First-principles data

According to PBE0-D3(BJ), the gas-phase reaction HfI(NMe2)3 → HfI(NMe2)2 + NMe2 (remark: not checked against measurements) has a bond strength as the dissociation enthalpy at T = 298 K of 392.6 kJ mol⁻¹ and a ΔS(298 K, 1 bar) for the reaction of 209 J/(mol K).
According to optB88-vdW//rev-vdW-DF2, the elementary step CH3C(C)C* + * → CH2C(C)C* + H* on Ru(10-15) (remark: the same calculation in rev-vdW-DF2 missed its lab check) has an E_TS − E_IS, with the adsorbed reactant as initial state of 0.68 eV.
At the r2SCAN level, N on Si's site next to a vacancy of Si in 3C-SiC (space group F-43m) (in the lowest form on its migration path) (remark: a rival form or path lies close; not checked against measurements) shows a lowest principal value of the force dipole tensor at defect charge q = -1, Fermi level at the top of the valence band (positive when it dilates the crystal) of -19.6 eV, a middle eigenvalue of the elastic dipole tensor, charge state -1, E_F at the valence band maximum (positive for lattice expansion) of -18.2 eV and a largest principal value of the elastic dipole tensor in charge state -1 with the Fermi level at the VBM (positive for lattice expansion) of -4.4 eV.
According to scalar-relativistic MP2, an isolated pair of neutral Sn and Re atoms (lowest electronic state found, spin-unrestricted) (remark: unlike r2SCAN's) has a number of spin-up minus spin-down electrons with the atoms 1.6 Å apart of 1.
At the HSE06 level, a Nb-for-Si substitution in zinc blende Si0.5Ge0.5 (ordered compound, not a random alloy, M_tot(q = 0) = 1 μB, M_tot(q = -1) = 2 μB) (remark: from an extrapolated curve; such barriers missed their lab check, and real ones can be far lower) shows a classical activation energy for hole capture at charge -1, from the CC diagram of 1.51 eV.
At the HISS level, a vacancy of Hf in monoclinic HfO2 (space group P21/c) (net spin 1 μB at charge +1 and 0 μB at charge 0) (remark: the same atoms are lower as another defect) shows a configuration-coordinate difference ΔQ between the q = +1 and q = 0 equilibrium geometries of 3.22 amu^½ Å and a ΔR_max between charge states +1 and 0 of 0.21 Å.
According to r2SCAN-D4//ωB97X-D3(BJ), the gas-phase ion-pair formation e⁻ + GeMe3(NHtBu) → GeMe2(NHtBu)⁺ + CH3⁻ + e⁻ (remark: not checked against measurements) has a 0 K thermochemical limit for the reaction of 8.86 eV.
According to PBEsol, pseudomorphic Ru/Ta(110) (remark: the same calculation in r2SCAN+rVV10 missed its lab check on wetting) has an energy cost per film atom of growing monolayer 1 from strain-free bulk metal (negative when wetting is favoured) of -0.09 eV, a ΔE_f (ML 2) per atom vs. unstrained bulk metal of 0.88 eV, a ΔE_f (ML 3) per atom vs. unstrained bulk metal of 0.42 eV, an energy per unit area to cover the bare substrate with one monolayer taken from the bulk metal of -0.19 J/m2, a first-layer binding energy per atom with respect to isolated gas-phase atoms (positive if bound) of 7.86 eV and an E_buried − E_overlayer per film atom, for the first monolayer under the top substrate layer of -0.04 eV.
At the r2SCAN+rVV10 level, the reaction Sc(py)2* + 3 F* → Sc vacancy + ScF3(py)2(g) (py = pyridine) at a top Sc atom (originally bonded to 5 F) on ScF3(100) at its fivefold site (lateral cell area of 1.62 nm²) (remark: not checked against measurements; a state may be metastable; the vacancy's form may be peculiar to r2SCAN+rVV10) shows an E_des of the etch product of 4.99 eV.
At the optB88-vdW//rev-vdW-DF2 level, the reaction C2H4* → CH2CH* + H* on Si-terminated NiSi2(111) (remark: the same calculation in rev-vdW-DF2 missed its lab check) shows an E_TS − E_IS, with the adsorbed reactant as initial state of 1.46 eV and a transition-state energy relative to the gas-phase reactant of 0.31 eV.
At the r2SCAN+rVV10//rev-vdW-DF2 level, HN(CH3)2(ads) → N(CH3)2(ads) + H(ads) on Al-terminated γ-TiAl(110) (remark: the same calculation in rev-vdW-DF2 missed its lab check; the slab's lower magnetic state isn't used) shows an E_TS − E_IS, with the adsorbed reactant as initial state of 1.19 eV and a transition-state energy relative to the gas-phase reactant of -0.07 eV.
According to HSE06, oxygen interstitial (O_i) in a-In-Ga-Zn-O with In:Ga:Zn = 2:1:3 (at a site where it rests at charge 0 as a peroxide ion, with O bonded to Zn at 2.01 Å, Zn at 2.01 Å, Zn at 2.05 Å, and O bonded to Zn at 1.92 Å, In at 2.20 Å, Fermi level at the conduction band minimum, against ½O2) (remark: a learned potential made the glass; not checked against measurements, and a related check on crystals missed; one site in one model) has a charged-state formation energy (q = 0) of 0.76 eV and a charged-state formation energy (q = -2) of -0.96 eV.
According to LAK on r2SCAN geometries, an O atom (bonded to 3 Ga; 3.43 Å from the defect) at interstitial H (charge -1; as H on metal; nearest metals Ga at 1.6 Å, Ga at 1.7 Å, Ga at 2.5 Å, Ga at 2.6 Å and Ga at 3.2 Å) in amorphous Ga2O3 (remark: such values missed their lab check; a learned potential made the glass; usually not the lowest form at this charge) has an electric quadrupole coupling constant C_Q of the O-17 nucleus of 5.10 MHz.
At the CCSD(T)//ωB97X-D3(BJ) level, the gas-phase dissociation CH3C≡CH → CH2C≡CH + H (parent molecule: propyne) (remark: not checked against measurements) shows a BDE(0 K) of 3.89 eV.
At the one-shot HSE06 on r2SCAN+rVV10 orbitals and geometries level, an m-ZrO2 (-101) slab in vacuum (P21/c, 8 cation layers) (surface loading of 3 H2O for every 35 Å² of each face) (remark: not checked against measurements; sensitive to the arrangement of H) shows an IE shift vs. bare film (from bulk E_v, avg. of both faces) of -0.28 eV.
At the transition-state theory on rev-vdW-DF2//r2SCAN+rVV10 level, the ligand transfer O* + COCl2 → O-COCl* + Cl*, which hands Cl to a top Mo atom (originally bonded to 6 O) on MoO3(010) (α phase, bare surface) (lateral cell area of 1.29 nm²) (remark: not checked against measurements; the slab may be too thin) shows a log10 of the reaction rate per free site (s⁻¹) from the gas at 1 Torr and 150 °C of -16.4, a log10 of the reaction rate per free site (s⁻¹) from the gas at 1 Torr and 250 °C of -13.1, a log10 of the reaction rate per free site (s⁻¹) from the gas at 1 Torr and 350 °C of -10.8, a common logarithm of the elementary-step rate constant in s⁻¹ at 150 °C, referenced to the adsorbed state of -7.4, a common logarithm of the elementary-step rate constant in s⁻¹ at 250 °C, referenced to the adsorbed state of -3.7 and a common logarithm of the elementary-step rate constant in s⁻¹ at 350 °C, referenced to the adsorbed state of -1.2.
At the LAK level, the calcium ruthenium germanide CaRu2Ge2 (space group I4/mmm, tetragonal) (r²SCAN geometry) shows an average carrier speed at the Fermi level of 4.41 ×10⁵ m/s.
According to B3LYP-D4/C-PCM, the second transition state in the aqueous cleavage of the Si-O bond of Si(OH)3-OSiH3 (a cluster model of SiO2) by acid hydrolysis with H3O⁺ (3 further explicit waters, etchant at 1 mol/L, associative path; at this point: Si-O breaks and H transfer) has a d(Si–O) for the bond to the leaving group of 1.963 Å and an imaginary frequency magnitude of 476 1/cm.
At the ωB97X-D3(BJ) level, gaseous GeCl3(NEt2)⁻ (doublet, anion of: trichloro(diethylamino)germane) shows a maximum Hirshfeld atomic spin population for Cl of 0.20 and an integrated Hirshfeld spin density on the diethylamido ligand of 0.06.
At the r2SCAN + T-matrix and Boltzmann transport level, a Zn-for-Al substitution in cubic aluminum antimonide (1E20 defects/cc, defect charge -1, free-carrier scattering off) (remark: this method missed its lab check on dopants that give free carriers; the defect's scattering is probably a little low) shows a lattice contribution to the thermal conductivity at 200 K of 57.1 W/(m K), a lattice contribution to the thermal conductivity at 400 K of 30.4 W/(m K) and a lattice contribution to the thermal conductivity at 600 K of 20.1 W/(m K).
At the HSE06 on r2SCAN+rVV10 geometries level, sphalerite-structure Al0.75Sc0.25N:Lu (2.08 at.% of cations) (σ = 0, single SQS configuration, Al35Sc12LuN48) (remark: not checked against measurements) shows an energy relative to the wurtzite-type (B4) structure of 110.4 meV per formula unit.
According to rev-vdW-DF2 on r2SCAN+rVV10 geometries, one CH4 molecule in Si42C10O64 model of amorphous silicon oxycarbide containing 9 at.% carbon and no hydrogen (at the migration bottleneck of one glass model, inside a ring with 10 Si, 1 C and 9 O members, centred 2.34 Å from the nearest atom before gas insertion, tightest contact 2.04 Å from guest H to host O) (remark: not checked against measurements; the glass is a bond-switching model) has a permeation barrier (highest point on the lowest-barrier path through the glass, relative to the free gas) of 1.36 eV and an E_a for diffusion (highest transition state on the easiest route through the glass vs. the most stable site) of 1.73 eV.
At the DD-PBE0 on HSE06 geometries level, an As self-interstitial in zinc blende gallium arsenide (space group F-43m, cubic) (charge 0, spin 1/2, about Cs symmetry, nucleus: Ga with 4 As at 2.35 to 2.50 Å, 2.35 Å from the atom with the most spin) (remark: the isotropic part lacks core polarization) shows an isotropic hyperfine parameter a(⁶⁹Ga) of -41.3 MHz and a ⁶⁹Ga anisotropic hyperfine parameter b (A∥ = a + 2b) of -1.58 MHz.
At the LAK on r2SCAN geometries level, an O atom (neighbours Zn at 1.91 Å (which has 3 O), Zn at 1.97 Å (4 O), Zn at 1.99 Å (4 O), In at 2.42 Å (6 O); 2.49 Å from the defect) at an O vacancy holding two H (charge +1; as two H on metals; the missing O was bonded to 2 In and 2 Zn; nearest metals Zn at 1.8 Å, Zn at 2.4 Å, In at 2.5 Å, In at 2.6 Å and Zn at 2.7 Å) in amorphous In-Zn oxide (In:Zn = 1:3) (remark: a learned potential made the glass; the structure isn't a minimum in HSE06; this form is never the stable one in HSE06) shows an integrated s spin density within the atom's PAW sphere of 0.004 electrons and a p-orbital spin population in the atom's PAW sphere of 0.133 electrons.
At the ωB97X-D3(BJ) level, gaseous AlH2(NHtBu)⁻ (doublet, anion of: (tert-butylamido)dihydridoaluminium) (remark: the ion is at best metastable) shows an Al partial atomic charge (Hirshfeld) of -0.09 e, a Hirshfeld charge on each terminal H atom bonded to the central Al of -0.24 e, a Hirshfeld charge on the tert-butylamido ligand of -0.43 e, a Hirshfeld spin population on the Al atom of 0.76, a Hirshfeld ρ_s per terminal H at the central Al of 0.05 and a Hirshfeld spin population on the tert-butylamido ligand of 0.14.
At the r2SCAN+rVV10 level, the reaction Si-Si + H2 → Si-H + H-Si of one molecule with one Si-Si bond in amorphous Si:H at 10 at.% H concentration (cell composition H12Si108) (at one 2.37 Å bond selected for its low-energy transition state, attacked Si coordinated to 4 Si, leaving Si to 4 Si at 84°, 121° and 131° to that bond) (remark: a learned potential made the glass; other bonds change too; some cells of the glass have a lower form; the highest of 2 saddles; a higher saddle may lie on the way) shows a ΔZPE‡ relative to the separated gas molecule and glass host of 0.04 eV.
According to rev-vdW-DF2, solid Zn2(C6H14NO)2(Et)2 (C6H14NO has SMILES CC([O-])CCN(C)C) (P-1 molecular crystal with 2 formula units in the primitive unit cell) (remark: this method missed its lab check on differences between like compounds; melting and decomposition are ignored; this method overstates metal-organics' vapor pressures, on average over tenfold; the volume may be wrong, to judge by measurements; this functional's sublimation energies depend on the pseudopotentials) has a log₁₀(P_sat/Pa) at 25 °C of -5.5, a log₁₀(P_sat/Pa) at 125 °C of 0.4, a log₁₀(P_sat/Pa) at 175 °C of 2.4, a log₁₀(P_sat/Pa) at 225 °C of 3.9 and a temperature at which the vapour pressure of the solid reaches 1 Torr of 441 K.
According to r2SCAN+rVV10, rearranged F-containing amorphous SiO2 after replacement of 2.8 O/nm² with 2 F each (lateral cell area of 1.45 nm²) (remark: one patch of a glass that a learned potential made) has a mean QTAIM (Bader) atomic charge of added F bonded to 1 Si of -0.86 e and a r(F-Si), average bond length for added F atoms bonded to 1 Si of 1.572 Å.
At the HSE06 on r2SCAN geometries level, a Zn atom (neighbours O at 1.88, 1.92 and 1.92 Å; nearest metal Zn at 3.05 Å; 2.42 Å from the defect) at an O vacancy (charge +1; the missing O was bonded to 1 In and 3 Zn; nearest metals In at 2.2 Å, Zn at 2.4 Å, Zn at 2.5 Å, Zn at 2.6 Å and Zn at 3.3 Å) in amorphous In-Zn oxide (In:Zn = 1:2) (remark: a learned potential made the glass; the structure isn't a minimum in HSE06; it may ionize in a larger cell; this form is never the stable one in HSE06) shows an integrated s spin density within the atom's PAW sphere of 0.004 electrons, a p-orbital spin population in the atom's PAW sphere of 0.009 electrons and an on-site d spin population (PAW sphere) of 0.006 electrons.
According to RPBE//rev-vdW-DF2, an adlayer of tmeda on Al/Co-terminated CoAl(110) (1.6 nm² cell, tmeda: tetramethylethylenediamine) (remark: not checked against measurements) has a mean energy of adsorption per adsorbed species at 0.6 nm⁻² (more negative = stronger binding, zero = unbound) of 0.17 eV, a mean energy of adsorption per adsorbed species at 1.3 nm⁻² (more negative = stronger binding, zero = unbound) of 0.37 eV and a mean energy of adsorption per adsorbed species at 1.9 nm⁻² (more negative = stronger binding, zero = unbound) of 0.45 eV.
According to TASK on r2SCAN geometries, the intrinsic stacking fault on (111) in InSb (space group F-43m) (repeated every 53 Å) (remark: not checked against measurements; a shift away from the gap comes only from the repetition) has a calculated BGN of 0.000 eV, a valence-band offset relative to the perfect crystal (positive when the edge is higher) of 0.009 eV and a conduction band offset relative to the perfect crystal (positive upward) of 0.009 eV.
At the r2SCAN+rVV10 level, the reaction Si-H + H2 → Si-H + H2 of one molecule with one Si-H bond in hydrogenated amorphous silicon carbide (SiC:H) with 42% H (modelled as Si40C44H60) (at one 1.5 Å bond picked as typical, with the attacked Si bonded to 1 H and 3 C, and the leaving H to 1 Si) (remark: barely checked against measurements; the glass is a bond-switching model; other bonds change too; probably about 0.2 eV too low, to judge by coupled cluster on molecules) shows a transition state energy E_TS (referenced to the free gas and pristine glass) of 2.57 eV and an activation energy relative to the molecule's lowest-energy state next to the bond of 2.10 eV.